{"compound": "SnZnSe2", "space_group": "R3m", "method": "PBE+D3(BJ)", "softest optical mode frequency at q = 0 (negative if unstable) [1/cm]": 33.07}
{"compound": "In4TeSSe2", "space_group": "Cm", "system": "freestanding sheet, 1L", "method": "PBE+D3(BJ)", "effective mass of electrons [mₑ]": 0.20}
{"compound": "B2 OsZr", "method": "rev-vdW-DF2", "electronic DOS in a window of about ±0.4 eV centered on the Fermi energy [states/eV per atom]": 0.233}
{"compound": "Y2SSe2", "space_group": "P-6m2", "system": "(11-20) surface, 4.4 Å film", "method": "DFT-PBE", "conduction band minimum below the vacuum level [eV]": 4.0}
{"compound": "Zn3SO2(110) slab", "space_group": "Cmc21", "system": "10.2 Å thick layer", "method": "rev-vdW-DF2", "conduction band minimum below the vacuum level [eV]": 4.8}
{"compound": "Ta2NbN3", "space_group": "P-62m", "method": "DFT-PBE", "electronic DOS in a window of about ±0.4 eV centered on the Fermi energy [states/eV per atom]": 0.107}
{"compound": "Li3PS4", "space_group": "I-42m", "method": "PBEsol0", "calculated direct gap Eg,dir [eV]": 4.702}
{"compound": "ordered Ga0.25Al0.75As", "space_group": "Amm2", "system": "neutral aluminum-on-gallium antisite defect, supercell size: 64 atoms, reference: pure elements", "method": "r²SCAN+D3(BJ)", "remark": "doubtful: it includes the strain energy of another functional's geometry", "formation energy E_f [eV]": -0.3}
{"compound": "ordered Cs2Sb1.5As1.5", "space_group": "Cm", "method": "DFT-PBE", "mass density [g/cm^3]": 3.933, "average nearest-neighbor distance [Å]": 3.082, "cell length a [Å]": 10.09, "b [Å]": 11.14, "unit-cell parameter c [Å]": 9.791, "∠(a, c) of the conventional cell [degrees]": 120.6}
{"compound": "Ga3AlAs2Sb2", "space_group": "P3m1", "method": "DFT-PBE", "softest optical mode frequency at q = 0 (negative if unstable) [1/cm]": 38.17}
{"compound": "SnGe7", "space_group": "P-43m", "method": "GFN1-xTB (tight binding)", "incompressibility [GPa]": 69}
{"compound": "NiGaS2Cl2", "system": "freestanding sheet", "method": "DFT-HSE06", "remark": "doubtful: a missing or small moment may come from starting with too little spin, or none", "net magnetization [μB/atom]": 0.0}